DFT results

ZrTiC2 [Pmmn], (010) surface, 4.8 Å film by DFT (PBEsol) → mean nearest-neighbour (NN) spacing 1.858 Å, z_max − z_min of the slab's atomic positions 3.554 Å, separation of the closest pair of atoms 1.663 Å
NaCl-type holmium monosulfide by DFT (PBEsol) → net magnetic moment μ 1.65 μB per atom